Substitutional vanadium in C [Fd-3m] (charge -1, spin 1, about Td symmetry, nucleus: C with 4 C at 1.52 to 1.55 Å, 3.92 Å from the atom with the most spin, mean of 12 alike) was studied in DFT-HSE06, where its ¹³C Fermi contact term a equals 0.11 MHz, its b(¹³C) (where A∥ = a + 2b) equals 0.32 MHz and its ∫(ρ↑ − ρ↓) dV over the atom's Voronoi cell equals 0.001 electrons. Within r2SCAN+rVV10, layered hexagonal (held flat) ZnS with Mg on 50% of the cation sites (stress-free, one quasi-random Zn24Mg24S48 cell) is found to have a cell volume divided by the number of cation sites of 40.18 Å3 and a lattice parameter ratio c/a of 1.331. Within r2SCAN with HSE06 band edges, Cd on Al's site in Ga7AlAs8 [F-43m] (an ordered alloy) (remark: this method missed its lab check) is found to have a highest stable charge state of 0.00 e and a minimum stable charge q_min of -1 e. The ligand transfer F* + AlCl(CH3)2 → Cl* + AlF(CH3)2, which hands Cl to a top Hf atom (originally bonded to 5 F and 3 O) on fluorinated monoclinic HfO2(-111), with 18.3 F per nm² (1.31 nm² cell) was studied in RPBE//r2SCAN+rVV10 (remark: not checked against measurements; the ligand ends on another atom; the starting site has a lower form; the surface is metastable, as it has a lower form), where its ΔEr from the lowest-energy bound state found to the separated products equals 0.38 eV. Within DFT-r2SCAN, a Zn atom (bonded to 4 O; 2.27 Å from the defect) at interstitial H (charge +1; as a hydroxyl; nearest metals Zn at 2.3 Å, In at 2.7 Å, Zn at 2.8 Å, In at 2.9 Å and Zn at 3.0 Å) in a-InZnO (In:Zn = 1:2) (remark: not checked against measurements; a learned potential made the glass; includes a lasting rearrangement of the glass; without the cell's charged background, about 0.2 eV higher per unit of positive charge; with the core hole its sign may differ) is found to have an initial-state Zn 1s core-level shift (CLS) from the mean Zn binding energy in the defect-free film of 0.11 eV and a Zn 1s binding energy shift in the initial-state approximation, relative to the same atom without the defect of 0.08 eV. WCl5* on β-Ga2O3(010) fluorinated with 2.9 on-top and 8.7 bridging F per nm² (coverage 0.73 per nm², intact) was studied in r2SCAN+rVV10 (remark: not checked against measurements; the surface is metastable, as it has a lower form; at best metastable, as a reacted form is lower in r2SCAN+rVV10; a bond of the surface opens), where its adsorption energy, defined as E(adsorbate/surface) − E(surface) − E(free adsorbate) equals -2.30 eV. Sr-doped, O-deficient tetragonal Hf0.25Zr0.75O2 (P42/nmc) with Sr on 6.25% of cation sites and compensating vacancies on 3.12% of O sites (stress-free, one quasi-random Zr23Hf7Sr2O62 cell) was studied in DFT-r2SCAN (remark: not checked against measurements; the tetragonal cell is distorted, and is tetragonal only on average; nearer to cubic than to tetragonal), where its shortest lattice parameter of the pseudocubic cell equals 5.137 Å, its intermediate axis length of the pseudocubic unit cell equals 5.147 Å and its length of the longest pseudocubic cell edge equals 5.168 Å. Within CCSD(T)//ωB97X-D3(BJ), the gas-phase protolysis Si(CH3)4 + PH3 → CH3Si(CH3)2PH2 + CH4 (remark: the same calculation in ωB97M-V missed its lab check on activation energies) is found to have a ΔH‡ (298 K, singlet path, vs. separated reactants) of 291.4 kJ/mol. Within harmonic transition-state theory on optB88-vdW//rev-vdW-DF2, the reaction AlCl3* → AlCl2* + Cl* on Al-terminated γ-TiAl(110) precovered with 3.7 CH3CH(CH3)O per nm² (1.37 nm² cell) (remark: the same calculation in rev-vdW-DF2 missed its lab check on clean surfaces' barriers; the layer rearranges into a higher form than its reference, and a lower one may exist; the search may have missed a lower arrangement of the layer; any barrier to entering the layer is left out; no saddle, as the path falls straight to the products; may be too fast, as any rise to the separated fragments isn't counted) is found to have a log10 γ (reaction probability per gas-phase collision with the surface, no blocking by the layer, 300 °C) of 0.0. C on O's site with added H near the interface of amorphous HfO2 on amorphous InGaZnO4 (6.7 Å into the amorphous InGaZnO4 from interface 1) was studied in DFT-HSE06 (remark: one site in one model), where its net spin polarization N↑ − N↓ in charge state 0 equals 1 μB and its highest Hirshfeld atomic spin density, on C, q = 0 equals 0.54 μB. C on Si's site with added F near the interface of nitrided SiO2 on the polar faces of 4H-SiC (0.7 Å into the 4H-SiC from interface 1, the Si face, (0001), of 4H-SiC against nitrided SiO2) was studied in HISS (remark: one site in one model; not checked against measurements), where its binding energy with respect to atomic F (positive = exothermic binding), q = +2 → +2 equals 4.64 eV, its binding energy with respect to atomic F (positive = exothermic binding), q = +1 → +1 equals 6.14 eV, its binding energy with respect to atomic F (positive = exothermic binding), q = 0 → 0 equals 4.90 eV, its binding energy with respect to atomic F (positive = exothermic binding), q = -1 → -1 equals 6.42 eV, its energy required to remove the bound F as a free atom when the Fermi level lies at the 4H-SiC valence band maximum (VBM) equals 6.14 eV and its binding energy relative to an isolated F atom with the Fermi level at midgap of 4H-SiC (positive = bound) equals 5.10 eV. The complex formed by substitutional Ge and a native Si interstitial in c-Si (net spin 1 μB at charge +1 and 0 μB at charge 0, in a metastable form at charge +1) was studied in HSE06 + one-dimensional multiphonon theory (remark: it has rearranged away from the named sites; one charge is never the lowest (negative U); from an extrapolated curve; other routes probably dominate; such values missed their lab check badly, and real capture can be far faster), where its direct multiphonon electron capture cross-section at 300 K, charge state +1 equals 3.7e-18 cm², its direct multiphonon electron capture cross-section at 150 K, charge state +1 equals 6.1e-21 cm², its direct multiphonon electron capture cross-section at 450 K, charge state +1 equals 7.3e-17 cm², its Cn (300 K, direct multiphonon capture, defect charge q = +1 before capture) equals 7.8e-11 cm³/s and its activation energy of the electron capture cross-section near 300 K, charge state +1 equals 0.21 eV.